r²SCAN predicts that GaAl3N3As in Cm, No. 8 (remark: without LO-TO splitting) has a highest-frequency Γ mode without LO–TO splitting of 650 cm-1.
MACE-MPA-0 (machine-learned potential) predicts that Ge4S7O in Cm, No. 8 (remark: doubtful: it includes the strain energy of another functional's geometry) has a heat of formation of -0.30 eV atom⁻¹.
r²SCAN gives Ba2IrZnO6 in Fm-3m, No. 225 (+2% biaxial strain in the (001) plane) (remark: not the ground state) a largest local spin magnetic moment μ_spin of 1.313 μ_B, an E_strained − E_unstrained of 5.313 meV atom⁻¹ and an average in-plane stress (tensile positive) of 3.063 GPa.
GGA-PBEsol predicts that BaLaNO in R3m, No. 160 (+0.5% biaxial strain in the (10-10) plane) has an atomic volume of 19.4 A^3/atom.
r²SCAN predicts that IrPS in P213, No. 198 has an atomic volume of 15.2 A^3/atom.
optB86b-vdW predicts that ScHf2N2 in Immm (on the lattice of ScTi2N2) has a D(E) averaged from about 0.2 eV below to about 0.2 eV above EF of 0.518 states/eV per atom.
GGA-PBEsol predicts that NaGeCl3 in R3c has an atomic volume of 27.2 A^3/atom.
PET-OMAD-S (machine-learned potential) gives Y6P3Te2S in C2/m a compression modulus of 77 GPa.
GGA-PBEsol predicts that CsKRb2Mg4Bi4 in I4mm, No. 107 (on the lattice of CsKRb2Mg4Sb4) (remark: doubtful) has an average ε∞ of 9.576 and a mean long-wavelength refractive index of 3.095.
r²SCAN gives CaCu2Zn3 in P6/mmm, No. 191 a unit cell dimension a of 5.224 Å, a c lattice constant of 4.080 Å, a mass density of 6.256 g/cm^3 and an average nearest-neighbor distance ⟨dNN⟩ of 2.617 Å.
PET-OMat-S (machine-learned potential) predicts that KIn3As2Te2 in P-4m2 has an atomic volume of 36.8 A^3/atom.
r²SCAN predicts that Sr2CdMoO6 in I4/m, No. 87 has an atomic volume of 13.6 A^3/atom.